Zr(NH3)F4 [P-1] | r²SCAN+rVV10 | single-crystal elastic constant C44: 30.6 GPa | single-crystal elastic constant C55: 16.6 GPa | single-crystal elastic constant C66: 29.1 GPa | single-crystal elastic constant C14: -1.7 GPa | single-crystal elastic constant C15: -0.2 GPa | single-crystal elastic constant C16: 6.5 GPa